Calculated properties

La2Pd4SnGe3 (P-4m2) by r2SCAN => DOS at the Fermi level 0.60 per eV per atom
AuSnV2 (I4/mmm) by r2SCAN => interband contribution to ε2 at 3 eV 18, interband contribution to ε2 at 5 eV 11
Al3Ho2Si2 (C2/m) by r2SCAN => ωp 4.34 eV, Fermi velocity vF (rms) 7.15 ×10⁵ m/s, interconnect figure of merit ρλ 19.7 ×10⁻¹⁶ Ω m², plasma frequency along the direction where it is lowest 3.92 eV, ħω_p (max) 4.66 eV, ρ × λ (best axis) 17.8 ×10⁻¹⁶ Ω m²
Cu3La4O4S4 (I-42m) by r2SCAN => average volume per atom 17.8 Å3/atom
CuGaInO4 (R3m) by r2SCAN+U => n(Ga 4s) per atom summed over filled states 0.5, occupied Ga 4s band centre relative to the VBM -7.61 eV, n(Ga 4p) per atom summed over filled states 0.7, occupied Ga 4p band centre relative to the VBM -5.68 eV, n(O 2p) per atom summed over filled states 5.0, occupied O 2p band centre relative to the VBM -4.31 eV
Fr2WF7 (C2/c) by r2SCAN+U => hole eff. mass (b direction) 44 mₑ
AgCl9Cs3Sn2 (P-3m1) by r2SCAN+rVV10 => ⟨q_Bader⟩(Cs) 0.89 e, ⟨q_Bader⟩(Ag) 0.67 e, ⟨q_Bader⟩(Sn) 1.48 e, ⟨q_Bader⟩(Cl) -0.70 e
AlGe3Hf2 (Amm2) by r2SCAN => formation enthalpy -0.52 eV per atom
Mg31NiO32 (Pm-3m) by r2SCAN+U => band gap pressure coefficient 10.9 meV/GPa, calculated change in band gap per unit volumetric strain -1.83 eV, bulk modulus B 168 GPa
ZnTiTeO6 (P-31c) by r2SCAN => band gap pressure coefficient 5.4 meV/GPa, calculated change in band gap per unit volumetric strain -0.74 eV, bulk modulus B 136 GPa
Ta2Pd9Cu (P4/mmm) by r2SCAN (remark: metallic, and in good metals electrons carry most of the heat) => Pugh ratio (K/G) 2.31, longitudinal sound velocity 4.99 km s⁻¹, shear sound velocity 2.61 km s⁻¹, average sound speed v_avg 2.92 km s⁻¹, characteristic Debye temperature Θ 353 K, lower limit of lattice thermal conductivity 0.94 W m-1 K-1
Cl3CsNa2 (Immm) by r2SCAN+rVV10 shifted to the HSE06 gap => RI (long-wavelength limit) 1.58, clamped-ion dielectric permittivity ε(∞) 2.49, refractive index at 589 nm 1.59, birefringence in the long-wavelength limit 0.005, birefringence value (Δn) at λ = 589 nm 0.005, Abbe number Vd 49